Simulation summary

ωB97M-V/SMD//B3LYP-D4 with 12 explicit outer waters run on ligand-exchange equilibrium [Ge(OH)₅]⁻ + C₆H₅NO₂ ⇌ [Ge(C₆H₄NO₂)(OH)₄]⁻ + H₂O in water, ligand, in any protonation state: picolinate (remark: not checked against measurements, and ωB97M-V/SMD's mean absolute error on binding constants is 2.5 log units) finished: base-10 logarithm of the equilibrium constant at 25 °C = 7.0, standard reaction free energy ΔG° at 25 °C = -39.8 kJ/mol
r2SCAN-D4/SMD//B3LYP-D4 with no outer waters run on aqueous-phase complexation reaction Hf(OH)₄(H₂O)₂ + C₆H₁₃NO₄ ⇌ Hf(C₆H₁₀NO₄)(OH)(H₂O)₂ + 3 H₂O, ligand, in any protonation state: bicinate (remark: not checked against measurements, and ωB97M-V/SMD's mean absolute error on binding constants is 9.3 log units) finished: base-10 logarithm of the equilibrium constant at 25 °C = 6.8
ωB97M-V/SMD//B3LYP-D4 with 12 explicit outer waters run on formation of [Hf(C₃H₄O₃)(OH)₄]²⁻ and 2 H₂O from [Hf(OH)₆]²⁻ and C₃H₆O₃ in aqueous solution, ligand, in any protonation state: L-lactate (remark: not checked against measurements, and ωB97M-V/SMD's mean absolute error on binding constants is 2.5 log units; a structure keeps a stray imaginary mode) finished: base-10 logarithm of the equilibrium constant at 25 °C = 10.9, standard reaction free energy ΔG° at 25 °C = -62.3 kJ/mol
ωB97M-V/SMD//B3LYP-D4 with 12 explicit outer waters plus a DLPNO-CCSD(T) correction found without them run on reaction [Ti(C₂O₄)(OH)₂(H₂O)₂] + C₂H₂O₄ ⇌ [Ti(C₂O₄)₂(H₂O)₃] + H₂O in aqueous solution, ligand, in any protonation state: oxalate (remark: not checked against measurements, and ωB97M-V/SMD's mean absolute error on binding constants is 2.5 log units) finished: base-10 logarithm of the equilibrium constant at 25 °C = 4.9
ωB97M-V/SMD//B3LYP-D4 with 12 explicit outer waters plus a DLPNO-CCSD(T) correction found without them run on the aqueous equilibrium [Pt(NH3)(OH)4(H2O)] + NH3 ⇌ [Pt(NH3)2(OH)4] + H2O (remark: not checked against measurements, and ωB97M-V/SMD's mean absolute error on binding constants is 2.5 log units) finished: base-10 logarithm of the equilibrium constant at 25 °C = 11.2
ωB97M-V/SMD//B3LYP-D4 with 12 explicit outer waters run on reaction [Sn(H₂PO₄)(OH)₃(H₂O)₂] + H₃PO₄ ⇌ [Sn(H₂PO₄)₂(OH)₂(H₂O)₂] + H₂O in aqueous solution, ligand, in any protonation state: phosphate (remark: not checked against measurements, and ωB97M-V/SMD's mean absolute error on binding constants is 2.5 log units) finished: base-10 logarithm of the equilibrium constant at 25 °C = 1.7, standard reaction free energy ΔG° at 25 °C = -9.9 kJ/mol
PBE0-D3(BJ)/SMD//B3LYP-D4 with no outer waters run on [TiO(OH)₄]²⁻(aq) + C₉H₇NO(aq) ⇌ [TiO(C₉H₆NO)(OH)₃]²⁻(aq) + H₂O, ligand, in any protonation state: 8-hydroxyquinolinate (remark: not checked against measurements, and ωB97M-V/SMD's mean absolute error on binding constants is 9.3 log units) finished: base-10 logarithm of the equilibrium constant at 25 °C = 4.5
r2SCAN-D4/SMD//B3LYP-D4 with no outer waters run on formation of [TiO(C₂H₃NO₂)(OH)₂]²⁻ and 2 H₂O from [TiO(OH)₄]²⁻ and C₂H₅NO₂ in aqueous solution, ligand, in any protonation state: acetohydroxamate (remark: not checked against measurements, and ωB97M-V/SMD's mean absolute error on binding constants is 9.3 log units) finished: base-10 logarithm of the equilibrium constant at 25 °C = 9.4